Pt diffusion in Ru (bulk) was studied in DFT-PBEsol (remark: the same calculation in r2SCAN missed its lab check), where its relative stability of substitutional Pt (energy above the lowest-energy Pt state there) equals 0.00 eV and its energy of substitutional Pt paired with an Ru-site vacancy, relative to the lowest-energy Pt state there equals 2.83 eV.
Pt transport along the coincidence interface of Cu(111) with TaN(0001) of WC type, N-terminated (matched at 4:3 surface cells, rotated by 30°, TaN strained by -0.6% and -0.6%) was studied in DFT-PBEsol (remark: the same calculation in r2SCAN missed its lab check; an idealized interface), where its relative stability of substitutional Pt (energy above the lowest-energy Pt state there) equals 0.00 eV and its energy of substitutional Pt paired with an Cu-site vacancy, relative to the lowest-energy Pt state there equals 0.48 eV.
Within DFT-PBEsol, Pt diffusion along the coincidence interface of Cu(111) with bcc Ta(110) (matched at 14:10 surface cells, rotated by 10.2°, Ta strained by 3.1% and -2.7%) (remark: the same calculation in r2SCAN missed its lab check; an idealized interface) is found to have a relative stability of substitutional Pt (energy above the lowest-energy Pt state there) of 0.00 eV and an energy of substitutional Pt paired with an Cu-site vacancy, relative to the lowest-energy Pt state there of 0.58 eV.
Within RPBE, Pt diffusion along the Σ11 (113)[1-10] symmetric tilt grain boundary in fcc Ir (remark: the same calculation in r2SCAN missed its lab check) is found to have a relative stability of substitutional Pt (energy above the lowest-energy Pt state there) of 0.00 eV and an energy of substitutional Pt paired with an Ir-site vacancy, relative to the lowest-energy Pt state there of 1.20 eV.